Computed values

Formula  Case  Method  Remark  Mean energy of the lowest Ti d level in the conduction band (above the valence band edge) [eV]  Bottom of the lowest Ti d level in the conduction band (above the valence band edge) [eV]  Top of the lowest Ti d level in the conduction band (above the valence band edge) [eV]  Filling of the lowest Ti d level in the conduction band [%]  Share on Ti of the lowest Ti d level in the conduction band [%]
titanium-doped SnO₂ (P42/mnm) with [Ti_Sn] = 5.7×10²⁰ cm⁻³ (2.08% of that sublattice)  periodic array of neutral dopants, at the undoped r2SCAN lattice, no spin-orbit coupling  TASK on r²SCAN geometries  not checked against measurements  3.41  3.37  3.41  0.0  82